First-principles data

Formula & Space group & System & Method & Remark & Result \\
\hline
CsRbMg$_2$As$_2$ & P4mm, tetragonal & - & PET-MAD-S 1.6 (machine-learned potential) & - & elastic tensor component C$_{44}$ 12.55 GPa; Hill-averaged Poisson ratio 0.200; speed of sound (longitudinal, polycrystalline) 3.404 km/s; transverse elastic wave velocity in the polycrystal 2.085 km/s; Debye temperature (elastic) 220.8 K \\
MgNbOsGa & F-43m & - & LAK & - & E$_{form}$ -0.34 eV per atom \\
Zn$_3$STe$_2$ & Cmc2$_1$, orthorhombic & - & PBEsol & - & ε(0) 10.7 \\
Ba2LaNbO6 & I4/m & - & PBEsol & without LO-TO splitting & ω$_{max}$(Γ) 760 cm-1 \\
ErMnCo4 & F-43m & - & HSE06 & - & N(E) within ~0.2 eV of E$_F$ 0.337 states/eV per atom; spin polarization around the Fermi energy -3.23 %; maximum local spin moment 4.070 μ_B \\
paramontroseite vanadium(IV) oxide & - & applied [001]–[100] shear of +1.8% & HISS & - & total magnetic moment per atom 0.33 μB per atom \\
WMoRu$_2$ & Pmmm, orthorhombic & - & HSE06 & - & softest optical mode frequency at q = 0 (negative if unstable) 96.17 cm-1 \\
KO2F2 & C2/m & - & HSE06 & - & V/N 17.0 Å^3/atom \\
TaW$_3$ & Immm, orthorhombic & - & r2SCAN & - & V/N 16.3 Å^3/atom \\
Ti$_3$TaNi$_2$ & Fmm2, orthorhombic & - & HSEsol & - & N(E) within ~0.2 eV of E$_F$ 0.759 states/eV per atom \\
LaNiBN & P4/nmm, tetragonal & - & PBEsol & - & E$_{form}$ -1.05 eV per atom \\
Cu$_2$GaBTe$_4$ & I-4, tetragonal & uniaxially strained by -0.5% along [100] & B3PW91 & - & calculated smallest valence-to-conduction band gap at the same k-point 2.112 eV \\